Calculated properties

The recoil ejection of H2O from the surface of rearranged form of amorphous SiO2 with OH, then modified (added HF: 4.1 per nm²) (kick along the outward normal to the group H2O as a whole, which has no covalent bonds to the surface and whose H is outermost, 1.45 nm² cell at 0 K, one trajectory after a recoil of 1.048 eV) was studied in r2SCAN molecular dynamics (remark: may be off, as the trajectory didn't conserve energy well; a learned potential made the glass), where its force pulling the H2O back (at 16.3 fs) equals 0.32 eV/Å, its force pulling the H2O back (at 32.8 fs) equals 0.32 eV/Å, its force pulling the H2O back (at 50.8 fs) equals 0.25 eV/Å, its force pulling the H2O back (at 70.3 fs) equals 0.20 eV/Å, its force pulling the H2O back (at 92.8 fs) equals 0.19 eV/Å and its force pulling the H2O back (at 118.3 fs) equals 0.11 eV/Å.